formula, symmetry, case, theory, remark, result
Cu3SbSe4, I-42m, "Na substituting for Sb, 1 in 4", r2SCAN meta-GGA, -, DOS near EF (about ±0.4 eV) 0.516 states/eV per atom
Ba2GaAl, R3m, "neutral Al vacancy, 28-atom cell", HISS, -, DOS near EF (about ±0.4 eV) 0.691 states/eV per atom
ordered SrPd₂Ge₁.₅Si₀.₅, "P-4m2, no. 115", "Cu incorporated on the Pd sublattice (site 3 of 3), 1 in 16", r2SCAN meta-GGA, -, DOS near EF (about ±0.4 eV) 0.447 states/eV per atom
Co₂AlSi₂, "P-3m1, no. 164", "Ag incorporated on the Co sublattice, 1 in 12", DFT-LDA, -, DOS near EF (about ±0.4 eV) 0.277 states/eV per atom
Ti₅NbC₃N₃, "P3m1, no. 156", -, r2SCAN+D3(BJ)-ATM, -, DOS near EF (about ±0.4 eV) 0.330 states/eV per atom
Sc₄InBiO, "P2₁/m, no. 11", "neutral Sc vacancy (site 2 of 3), 28-atom cell", HSE06 hybrid DFT, -, DOS near EF (about ±0.4 eV) 0.574 states/eV per atom
LaVNiP₂, "I-4m2, no. 119", "Ca incorporated on the La sublattice, 1 in 5", r2SCAN meta-GGA, -, DOS near EF (about ±0.4 eV) 0.424 states/eV per atom; degree of spin polarisation around EF 36.36 %; total magnetization of the cell 8.896 Bohr magnetons; maximum local spin moment 1.482 Bohr magnetons
enargite-type Cu₃SbS₄, -, "Pt incorporated on the Cu sublattice (site 1 of 2), 1 in 12", DFT (PBEsol), -, DOS near EF (about ±0.4 eV) 0.415 states/eV per atom
Hf₄C₃O, "Cmmm, no. 65", "N incorporated on the C sublattice (site 1 of 2), 1 in 12", r2SCAN+D3(BJ)+SOC, -, DOS near EF (about ±0.4 eV) 0.220 states/eV per atom
Sc₃Hf₃MnBi₂, "P-62m, no. 189", -, DFT (PBEsol), -, DOS near EF (about ±0.4 eV) 1.002 states/eV per atom; degree of spin polarisation around EF 6.88 %; maximum local spin moment 0.948 Bohr magnetons
Bi3AsSe2, C2/c, -, r2SCAN meta-GGA, -, DOS near EF (about ±0.4 eV) 0.504 states/eV per atom
SrCuGa₆, "P4/mmm, no. 123", -, HSE06 hybrid DFT, -, DOS near EF (about ±0.4 eV) 0.211 states/eV per atom
Sc₂FeAu, "P4/mmm, no. 123", "neutral Sc vacancy, 32-atom cell", r2SCAN meta-GGA, -, DOS near EF (about ±0.4 eV) 0.511 states/eV per atom
Mn₂CoIn, "F-43m, no. 216", "Ni incorporated on the Co sublattice, 1 in 8", r2SCAN meta-GGA, doubtful, DOS near EF (about ±0.4 eV) 0.464 states/eV per atom; degree of spin polarisation around EF 14.00 %; total magnetization of the cell 11.73 Bohr magnetons; maximum local spin moment 3.930 Bohr magnetons
Pt₃CuAl₆, "P3m1, no. 156", "neutral Pt interstitial, 40-atom cell", DFT (PBEsol), -, DOS near EF (about ±0.4 eV) 0.189 states/eV per atom
Ca₂PtGe₂, "C2/m, no. 12", -, optB88-vdW, -, DOS near EF (about ±0.4 eV) 0.428 states/eV per atom